MFM capacitor at 0 V (ferroelectric: Pca21 Hf0.5Zr0.5O2 (111), both electrodes: Rh (111)), 6 cation planes thick, ordered alloy, fcc Rh strained to fit the film, abrupt single-domain model, polarization counted from cubic fluorite, polarized from bottom to top, with one O vacancy just under cation plane 6 from the bottom (by its place in the cubic fluorite), on a site that is threefold in the bulk, one per 45 Å², neutral cell by LDA on r2SCAN+rVV10 geometries (remark: not checked against measurements) -> vacancy formation energy (relative to O2 at 0 K, uncorrected) 4.76 eV
OsAl (Pm-3m), Vac_Al defect by r2SCAN -> relaxation volume (216-site supercell) -6.5 Å³, distance from the vacant site to the nearest Os atom 2.49 Å
Ge (Fd-3m), Na interstitial at the (111) intrinsic stacking fault, charge state +1 by r2SCAN (VASP) -> Bader charge of Na (on the lowest site in the fault) 0.8 e, shortest Na-Ge distance (on the lowest site in the fault) 2.734 Å, Bader charge of Na (far from the fault) 0.8 e, shortest Na-Ge distance (far from the fault) 2.606 Å
hydroxylated α-cristobalite SiO2(101) (4.9 single silanols/nm²), reaction O-H* + MoO2Cl2 → O-MoO2Cl* + HCl at a full inhibitor layer of (dimethylamino)trimethylsilane (bound by SiMe3(NMe2) + H* → SiC3H9* + C2H7N; 2.5 per nm²), less one molecule per cell,, supercell area 1.63 nm², p_gas = 10 Pa by transition-state theory on ωB97M-V//r2SCAN+rVV10 (remark: not checked against measurements; with estimated vibrations) -> Arrhenius activation energy of the reaction from the adsorbed state (400 °C) 0.95 eV, log10 of the rate constant of the reaction from the adsorbed state in s⁻¹ (400 °C) 6.1, log10 of the reverse rate constant in s⁻¹ (400 °C) 9.2, log10 of the reaction probability per collision (400 °C) -6.5